V3Ir2RhO12 (Imm2) (temperature: 300, grain: 50) was studied in r2SCAN+U, where its share of the heat-carrying phonons' scattering that is by four-phonon collisions at 300 K by the Boltzmann equation in r2SCAN+U equals 3.2 % and its free path beyond which half of the heat is carried at 300 K by the Boltzmann equation in r2SCAN+U equals 255.1 nm.
Fe3OF5 (Cmmm) (temperature: 300, grain: 50) was studied in r2SCAN+U, where its share of the heat-carrying phonons' scattering that is by four-phonon collisions at 300 K by the Boltzmann equation in r2SCAN+U equals 10.1 %, its free path beyond which half of the heat is carried at 300 K by the Boltzmann equation in r2SCAN+U equals 17.2 nm and its share of the lattice thermal conductivity in r2SCAN+U at 300 K that is left in grains of 50 nm equals 71 %.
Pt2NiZnO6 (Cmmm) was studied in r2SCAN+U, where its share of the heat-carrying phonons' scattering that is by four-phonon collisions at 300 K by the Boltzmann equation in r2SCAN+U equals 13.4 % and its rise in the lattice thermal conductivity in r2SCAN+U at 300 K with one isotope of each element equals 1.9 %.
Within r2SCAN+U, CuGdO2 (R-3m) (temperature: 300, grain: 50) is found to have a share of the heat-carrying phonons' scattering that is by four-phonon collisions at 300 K by the Boltzmann equation in r2SCAN+U of 10.9 %, a free path beyond which half of the heat is carried at 300 K by the Boltzmann equation in r2SCAN+U of 177.4 nm and a share of the lattice thermal conductivity in r2SCAN+U at 300 K that is left in grains of 50 nm of 33 %.
AlGaNiO4 (Imma) was studied in r2SCAN+U+rVV10, where its share of the heat-carrying phonons' scattering that is by four-phonon collisions at 300 K by the Boltzmann equation in r2SCAN+U equals 2.4 % and its free path beyond which half of the heat is carried at 300 K by the Boltzmann equation in r2SCAN+U equals 177.8 nm.
Ba6Ni5O15 (R32) (temperature: 300) was studied in r2SCAN+U, where its share of the heat-carrying phonons' scattering that is by four-phonon collisions at 300 K by the Boltzmann equation in r2SCAN+U equals 8.3 % and its free path beyond which half of the heat is carried at 300 K by the Boltzmann equation in r2SCAN+U equals 28.6 nm.
Within r2SCAN+U, MoInO3 (R3c) (temperature: 300) is found to have a share of the heat-carrying phonons' scattering that is by four-phonon collisions at 300 K by the Boltzmann equation in r2SCAN+U of 3.7 % and a free path beyond which half of the heat is carried at 300 K by the Boltzmann equation in r2SCAN+U of 135.7 nm.
Within r2SCAN+U, NiMg3O4 (Pm-3m) (temperature: 300) is found to have a share of the heat-carrying phonons' scattering that is by four-phonon collisions at 300 K by the Boltzmann equation in r2SCAN+U of 5.9 % and a free path beyond which half of the heat is carried at 300 K by the Boltzmann equation in r2SCAN+U of 204.7 nm.
VMg4O5 (I4/m) (temperature: 300, grain: 20) was studied in r2SCAN+U, where its share of the heat-carrying phonons' scattering that is by four-phonon collisions at 300 K by the Boltzmann equation in r2SCAN+U equals 6.0 % and its free path beyond which half of the heat is carried at 300 K by the Boltzmann equation in r2SCAN+U equals 71.6 nm.
silver metatitanate (P63cm) was studied in r2SCAN+U, where its share of the heat-carrying phonons' scattering that is by four-phonon collisions at 300 K by the Boltzmann equation in r2SCAN+U equals 12.2 %.
ZnCuO2 (P42/mmc) (temperature: 300) was studied in r2SCAN+U, where its share of the heat-carrying phonons' scattering that is by four-phonon collisions at 300 K by the Boltzmann equation in r2SCAN+U equals 11.0 %, its free path beyond which half of the heat is carried at 300 K by the Boltzmann equation in r2SCAN+U equals 41.7 nm and its rise in the lattice thermal conductivity in r2SCAN+U at 300 K with one isotope of each element equals 5.3 %.
spinel In2MnO4 (temperature: 300, grain: 50) was studied in r2SCAN+U, where its share of the heat-carrying phonons' scattering that is by four-phonon collisions at 300 K by the Boltzmann equation in r2SCAN+U equals 4.8 %, its free path beyond which half of the heat is carried at 300 K by the Boltzmann equation in r2SCAN+U equals 211.8 nm and its share of the lattice thermal conductivity in r2SCAN+U at 300 K that is left in grains of 50 nm equals 29 %.
V2Ti5O13 (P-1) (temperature: 300) was studied in r2SCAN+U, where its share of the heat-carrying phonons' scattering that is by four-phonon collisions at 300 K by the Boltzmann equation in r2SCAN+U equals 9.8 % and its free path beyond which half of the heat is carried at 300 K by the Boltzmann equation in r2SCAN+U equals 24.9 nm.
Within r2SCAN+U, vanadium(II) oxide (P63/mmc) (temperature: 300) is found to have a share of the heat-carrying phonons' scattering that is by four-phonon collisions at 300 K by the Boltzmann equation in r2SCAN+U of 8.4 %, a free path beyond which half of the heat is carried at 300 K by the Boltzmann equation in r2SCAN+U of 117.8 nm and a rise in the lattice thermal conductivity in r2SCAN+U at 300 K with one isotope of each element of 0.1 %.
vanadium(III) oxyfluoride (Pnma) (temperature: 300) was studied in r2SCAN+U, where its share of the heat-carrying phonons' scattering that is by four-phonon collisions at 300 K by the Boltzmann equation in r2SCAN+U equals 3.9 % and its free path beyond which half of the heat is carried at 300 K by the Boltzmann equation in r2SCAN+U equals 39.9 nm.
TiAlCl6 (P-31m) (temperature: 300, grain: 20) was studied in r2SCAN+U+rVV10, where its share of the heat-carrying phonons' scattering that is by four-phonon collisions at 300 K by the Boltzmann equation in r2SCAN+U equals 24.8 % and its free path beyond which half of the heat is carried at 300 K by the Boltzmann equation in r2SCAN+U equals 23.9 nm.
potassium cuprate(III) (Immm) was studied in r2SCAN+U, where its share of the heat-carrying phonons' scattering that is by four-phonon collisions at 300 K by the Boltzmann equation in r2SCAN+U equals 13.9 %.
Within r2SCAN+U, LiNiCr(PO4)2 (Pmma) (temperature: 300) is found to have a share of the heat-carrying phonons' scattering that is by four-phonon collisions at 300 K by the Boltzmann equation in r2SCAN+U of 18.6 % and a free path beyond which half of the heat is carried at 300 K by the Boltzmann equation in r2SCAN+U of 37.0 nm.
Within r2SCAN+U+rVV10, MnCa5Cl12 (C2/m) is found to have a share of the heat-carrying phonons' scattering that is by four-phonon collisions at 300 K by the Boltzmann equation in r2SCAN+U of 18.0 % and a free path beyond which half of the heat is carried at 300 K by the Boltzmann equation in r2SCAN+U of 10.9 nm.
2H-copper(I) chromite (temperature: 300) was studied in r2SCAN+U, where its share of the heat-carrying phonons' scattering that is by four-phonon collisions at 300 K by the Boltzmann equation in r2SCAN+U equals 13.4 % and its free path beyond which half of the heat is carried at 300 K by the Boltzmann equation in r2SCAN+U equals 151.2 nm.
NiKO2 (P-1) (temperature: 300) was studied in r2SCAN+U, where its share of the heat-carrying phonons' scattering that is by four-phonon collisions at 300 K by the Boltzmann equation in r2SCAN+U equals 7.0 % and its free path beyond which half of the heat is carried at 300 K by the Boltzmann equation in r2SCAN+U equals 11.3 nm.
delafossite copper scandium oxide (R-3m) (temperature: 300) was studied in r2SCAN+U, where its share of the heat-carrying phonons' scattering that is by four-phonon collisions at 300 K by the Boltzmann equation in r2SCAN+U equals 17.1 % and its free path beyond which half of the heat is carried at 300 K by the Boltzmann equation in r2SCAN+U equals 77.5 nm.
Cu2NiSnO4 (P2/m) (temperature: 300) was studied in r2SCAN+U, where its share of the heat-carrying phonons' scattering that is by four-phonon collisions at 300 K by the Boltzmann equation in r2SCAN+U equals 17.7 % and its free path beyond which half of the heat is carried at 300 K by the Boltzmann equation in r2SCAN+U equals 148.7 nm.
MnNiAg2O4 (P2/m) (temperature: 300) was studied in r2SCAN+U, where its share of the heat-carrying phonons' scattering that is by four-phonon collisions at 300 K by the Boltzmann equation in r2SCAN+U equals 16.7 % and its free path beyond which half of the heat is carried at 300 K by the Boltzmann equation in r2SCAN+U equals 39.7 nm.